Computed values

When a neutral Cu vacancy (next to 12 Cu) in Cu7Zn in Fm-3m (32-atom cell) is calculated with PBEsol, the DOS within ~0.4 eV of EF is 0.306 states/eV per atom.

When palladium at the indium position in antiperovskite Sc3InN in Pm-3m (Pd doping level: 14.3%) is calculated with r²SCAN+rVV10, the DOS within ~0.4 eV of EF is 0.415 states/eV per atom.

When Nb2WSi3C6 in P3m1 is calculated with r2SCAN, the DOS within ~0.4 eV of EF is 0.266 states/eV per atom.

When a neutral vacancy on the platinum sublattice (site 1 of 4) in Ca3LaPt8 in P3m1 (36-atom simulation cell) is calculated with r²SCAN+SOC, the DOS within ~0.4 eV of EF is 0.530 states/eV per atom.

We ran r2SCAN on Ca2PtCuAl4 in Pm and found that its DOS within ~0.4 eV of EF is 0.363 states/eV per atom.

When substitutional sodium in α-tantalum metal (1-in-32 replacement) is calculated with PBEsol, the DOS within ~0.4 eV of EF is 1.259 states/eV per atom.

When HfVN2 in P4/mmm is calculated with PBEsol, the DOS within ~0.4 eV of EF is 0.763 states/eV per atom and the E_mix (ref. HfN and VN, both Fm-3m) is 93.16 meV atom⁻¹.

We ran HSE06 on a neutral vacancy on the iron sublattice (14-fold site) in Fe6Al2B in P-62m (27-atom simulation cell) and found that its DOS within ~0.4 eV of EF is 0.259 states/eV per atom, its spin polarization near the Fermi level is -42.73 %, its total spin moment per cell is 44.31 Bohr magnetons and its maximum local spin moment is 2.937 Bohr magnetons.